First-principles data

When a substitutional mercury impurity at the sodium site (site 2 of 2) in BiNa2O6Ta in R3 (on 1 of 8 sublattice sites) is calculated with HSE (remark: doubtful: it includes the strain energy of another functional's geometry), the substitution energy E_sub is 3.62 eV.
When Br4F2Rb2Ta in C2/m is calculated with GGA-PBEsol, the Debye temperature from elastic constants is 117.5 K.
We ran MS0 on MgOs2Ti in Cmmm and found that its near-Fermi-level density of states (DOS, window half-width ≈ 0.4 eV) is 0.907 states/eV per atom.
When the (10-10) facet of Co2Fe2NiPt in P-3m1 (3.5 Å thick film) is calculated with HSE, the magnetic moment is 1.99 Bohr magnetons per atom.
We ran HLE16 on the (11-20) facet of INaO6Pd in P312 (10.3 Å thick film) and found that its EA is 8.29 eV.
When a (010) slab of SiTaW (film thickness ca. 9 Å, Miller indices {100} in the underlying tetragonal lattice, Zr substitution at the outermost Ta positions) is calculated with r²SCAN, the near-Fermi-level density of states (DOS, window half-width ≈ 0.2 eV) is 0.781 states/eV per atom.
When a (010) slab of BeS2Zn (t_film ≈ 12 Å, surface ∥ parent {10-10}_hex, Se replacing the outermost S) is calculated with GGA-PBEsol, the ionisation energy is 5.63 eV.
We ran MS0 on the (0 0 1) facet of Ag5Al6 in C2/m (13.3 Å thick film) (remark: doubtful) and found that its near-Fermi-level density of states (DOS, window half-width ≈ 0.2 eV) is 0.371 states/eV per atom.
We ran HISS on the (1 1 0) facet of ordered PdIn0.5Al0.5 in P4/mmm (17.3 Å thick film) (remark: doubtful) and found that its workfunction is 4.69 eV.
When a substitutional zirconium impurity at the tin site in fluorite-type PtSn2 in Fm-3m (on 1 of 16 sublattice sites) is calculated with rMS-RPBEl (remark: doubtful: it includes the strain energy of another functional's geometry), the substitution energy E_sub is -1.28 eV.
When a neutral cadmium interstitial in Cd3MgSeTe3 in R3m (supercell of 32 atoms) is calculated with HSE, the theoretical largest energy gap near the Fermi level is 0.516 eV and the theoretical electronic gap between occupied and empty levels is 0.318 eV.
When the (1 1 0) facet of ordered FrBr0.4I0.6 in C2/m (20.3 Å thick film) is calculated with HSE, the theoretical E_gap is 4.23 eV.